Simulation summary

rhombohedral Al4C3, copper-for-aluminum substitution (CuAl) (site 2 of 2), on 1 of 16 sublattice sites by DFT-PBEsol (remark: doubtful) -> net spin magnetization integrated over the cell 0.434 μ_B, maximum atom-resolved spin moment 0.076 μ_B
As2 Ca3 P1 S3 Y3 (Cm) by AM05 -> directionally averaged hole effective mass (harmonic mean) 0.384 m₀
Sc3CoIn3Ge2 (P31m) by hybrid DFT (HSE06) -> density of states N(E) averaged over approximately EF ± 0.4 eV 0.288 states/eV per atom
Al1 Ga5 P6 (Pmm2), nitrogen-for-phosphorus substitution (NP) (site 1 of 4), on 1 of 12 sublattice sites by hybrid DFT (HSE06) -> substitution energy E_sub 0.56 eV